Computed values

Q: What does PET-MAD-S 1.6 (machine-learned potential) give for cubic Ag₃NbS₄ [P4̄3m, No. 215]?
A: The polycrystalline longitudinal elastic wave velocity vl is 3.200 km/s, the transverse acoustic velocity vT in polycrystalline form is 1.901 km/s and the elastic-constant Debye temperature TD is 205.9 K.

Task: estimate the PET-MAD-S 1.6 (machine-learned potential) result for rock-salt InN [Fm3̄m, No. 225] (on the lattice of HfN).
Answer: polycrystalline longitudinal elastic wave velocity vl 7.078 km/s, transverse acoustic velocity vT in polycrystalline form 3.873 km/s and elastic-constant Debye temperature TD 567.6 K
As measured, unstrained InN (P63mc) has a Debye temperature of 660 K (calorimetric, fit over narrow temperature range, heat capacity Debye fit).

Q: What does SevenNet-l3i5 (machine-learned potential) give for cubic BaTiO₃ [Pm3̄m, No. 221] (on the lattice of PbTiO3)?
A: The polycrystalline longitudinal elastic wave velocity vl is 7.522 km/s, the transverse acoustic velocity vT in polycrystalline form is 4.253 km/s and the elastic-constant Debye temperature TD is 606.3 K.
In the lab, unstrained BaTiO3 (P4mm) shows a longitudinal speed of sound of 5.65 km/s (density 5.5 g/cm3) and a transverse speed of sound of 3160 m/s, or 3.16 km/s (298 K, poled ceramic, constant D (piezoelectrically stiffened)).

Task: estimate the MACE-MPA-0 (machine-learned potential) result for cubic YZr₃ [Pm3̄m, No. 221].
Answer: polycrystalline longitudinal elastic wave velocity vl 4.412 km/s, transverse acoustic velocity vT in polycrystalline form 2.314 km/s and elastic-constant Debye temperature TD 263.3 K

Q: What does MACE-MPA-0 (machine-learned potential) give for double perovskite LiBa₂ReO₆?
A: The polycrystalline longitudinal elastic wave velocity vl is 4.373 km/s, the transverse acoustic velocity vT in polycrystalline form is 2.346 km/s and the elastic-constant Debye temperature TD is 323.8 K.

Q: What does DFT-PBE give for cubic Sr₂Si [Fm3̄m, No. 225] (on the lattice of Ca2Si)?
A: The polycrystalline longitudinal elastic wave velocity vl is 4.682 km/s, the transverse acoustic velocity vT in polycrystalline form is 2.201 km/s and the elastic-constant Debye temperature TD is 235.7 K.

Task: estimate the PET-MAD-S 1.6 (machine-learned potential) result for cubic AuGe₂ [Fm3̄m, No. 225].
Answer: polycrystalline longitudinal elastic wave velocity vl 3.579 km/s, transverse acoustic velocity vT in polycrystalline form 1.300 km/s and elastic-constant Debye temperature TD 160.6 K

Task: estimate the PET-OMAD-S (machine-learned potential) result for cubic LiCaAgAl [F4̄3m, No. 216].
Answer: polycrystalline longitudinal elastic wave velocity vl 3.940 km/s, transverse acoustic velocity vT in polycrystalline form 1.698 km/s and elastic-constant Debye temperature TD 212.9 K

Task: estimate the PET-OMat-S (machine-learned potential) result for cubic NbTaMo₂ [Fm3̄m, No. 225].
Answer: polycrystalline longitudinal elastic wave velocity vl 5.064 km/s, transverse acoustic velocity vT in polycrystalline form 2.237 km/s and elastic-constant Debye temperature TD 293.0 K

Task: estimate the PET-OMAD-S (machine-learned potential) result for BaHg [Pm-3m].
Answer: polycrystalline longitudinal elastic wave velocity vl 2.357 km/s, transverse acoustic velocity vT in polycrystalline form 1.312 km/s and elastic-constant Debye temperature TD 133.8 K

Q: What does DFT-PBE give for cubic Hf₃InN₄ [Pm3̄m, No. 221]?
A: The polycrystalline longitudinal elastic wave velocity vl is 5.555 km/s, the transverse acoustic velocity vT in polycrystalline form is 3.025 km/s and the elastic-constant Debye temperature TD is 437.6 K.

Task: estimate the SevenNet-0 (machine-learned potential) result for cubic TiNbCl₆ [Fm3̄m, No. 225].
Answer: polycrystalline longitudinal elastic wave velocity vl 4.839 km/s, transverse acoustic velocity vT in polycrystalline form 2.756 km/s and elastic-constant Debye temperature TD 297.5 K

Task: estimate the EAM (force field) result for cubic NiW₂ [Fm3̄m, No. 225] (remark: doubtful: the cell is unstable against strain in DFT).
Answer: polycrystalline longitudinal elastic wave velocity vl 4.213 km/s, transverse acoustic velocity vT in polycrystalline form 1.699 km/s and elastic-constant Debye temperature TD 223.2 K

Task: estimate the SevenNet-l3i5 (machine-learned potential) result for NiSn [Pm-3m] (on the lattice of NiAl).
Answer: polycrystalline longitudinal elastic wave velocity vl 6.574 km/s, transverse acoustic velocity vT in polycrystalline form 2.333 km/s and elastic-constant Debye temperature TD 344.6 K

Task: estimate the PET-OMAD-S (machine-learned potential) result for cubic Sc₃GaC [Pm3̄m, No. 221].
Answer: polycrystalline longitudinal elastic wave velocity vl 7.034 km/s, transverse acoustic velocity vT in polycrystalline form 4.408 km/s and elastic-constant Debye temperature TD 557.6 K

Q: What does SevenNet-l3i5 (machine-learned potential) give for cubic PtIrSi [F4̄3m, No. 216]?
A: The polycrystalline longitudinal elastic wave velocity vl is 4.448 km/s, the transverse acoustic velocity vT in polycrystalline form is 1.770 km/s and the elastic-constant Debye temperature TD is 239.8 K.